CdI2, substitutional Ag impurity at the Cd site (AgCd) in a sheet, 1 in 12 | r2SCAN meta-GGA | work function Φ 6.28 eV
NbCoNiAl (space group F-43m) | DFT (PBEsol) (remark: without LO-TO splitting) | ω_max(Γ) 312 1/cm
CePd2Al2In6 (space group C2/m) | PET-OMat-S (machine-learned potential) | GH 24.08 GPa | modulus of elasticity (Hill average) 64.13 GPa | maximum phonon frequency at Γ (simulation cell) 281.6 1/cm | mixing energy relative to CePd2Al8 and CePd2In8 in the C2/m structure 26.24 meV atom⁻¹ | Poisson's ratio (Voigt–Reuss–Hill average) 0.331 | longitudinal sound speed in the polycrystalline material 3.596 km/s
ordered Ga0.5Al0.5P(001) surface (space group P2_1/m), 12.9 Å film | DFT-LDA (remark: doubtful: it includes the strain energy of another functional's geometry) | surface formation energy 0.54 J m-2
HfVGe(001) surface (space group P4/nmm), 7.2 Å film | r2SCAN+SOC | surface formation energy 2.39 J m-2
2H-CuAlO2, substitutional Co impurity at the Al site (CoAl), 1 in 8 | HSE06 hybrid DFT | ΔE_sub 4.24 eV
CdHg3Se3Te (space group R3m) | PET-OMAD-S (machine-learned potential) | bulk modulus B0 47 GPa
Ti2Mo2Ru (space group I4/mmm), (110) surface, 4.4 Å film | r2SCAN+D3(BJ)-ATM | theoretical band-gap energy 0.00 eV
CaY3Bi4(010) surface (space group P2/c), 8.8 Å film | HSE06 hybrid DFT | work function Φ 4.33 eV
HfTa2NbN4(11-20) surface (space group P3m1), 6.0 Å film | HSE06 hybrid DFT | near-Fermi-level density of states (DOS, window half-width ≈ 0.2 eV) 0.367 states/eV per atom
Rb2HOBr (space group P21/m), (100) surface, 13.1 Å film | HISS | theoretical band-gap energy 5.25 eV
CrB-type LaGa | r2SCAN meta-GGA | formation enthalpy -0.69 eV atom⁻¹
TiIrZn2(100) surface (space group P2_1/m), 9.9 Å film | DFT (PBEsol) | work function Φ 4.58 eV
BaGaGeH (space group P3m1), (11-20) surface, 4.3 Å film | HSE06 hybrid DFT | theoretical min. direct gap 1.222 eV
Y2Pd2In (space group P4/mbm) | r2SCAN-L (remark: doubtful) | near-Fermi-level density of states (DOS, window half-width ≈ 0.2 eV) 0.480 states/eV per atom
CdSe (space group Fm-3m), substitutional Sr impurity at the Cd site (SrCd), 1 in 16 | DFT-LDA | theoretical gap between the highest occupied and lowest unoccupied levels 0.000 eV
KNaAg2I4 (space group I222) | HSE06 hybrid DFT | theoretical band-gap energy 2.83 eV
ZrSiO4 (space group I4_1/amd), substitutional As impurity at the Si site (AsSi), 1 in 6 | DFT (PBEsol) (remark: doubtful) | ΔE_sub 7.35 eV
Cd5ZnTe6(10-10) surface (space group P31m), 6.8 Å film | DFT (PBEsol) | E_vac − E_CBM 3.60 eV
InGa5P4As2 (space group Cm), substitutional Cd impurity at the Ga site (CdGa) (site 4 of 5), 1 in 15 | DFT (PBEsol) | ΔE_sub 1.20 eV
MgV2Cl6 (space group C2/m) | r2SCAN meta-GGA (remark: not the ground state) | theoretical widest gap in the density of states around EF 2.383 eV | theoretical gap between the highest occupied and lowest unoccupied levels 2.383 eV
Fe2Pd8Au, film, in (001) orientation,, about 12 Å thick (on the ordered crystal's own axes), with Pt for the outermost Pd | DFT (PBEsol) | near-Fermi-level density of states (DOS, window half-width ≈ 0.2 eV) 0.782 states/eV per atom | DOS spin polarization near EF -40.89 % | maximum local spin moment 3.385 μB
KHg2AlS4(010) surface (space group I222), 11.2 Å film | HSEsol+SOC (remark: doubtful: it includes the strain energy of another functional's geometry) | surface formation energy 0.17 J m-2
MgCdHf2Bi2 (space group Cmcm) | r2SCAN meta-GGA | formation enthalpy -0.20 eV atom⁻¹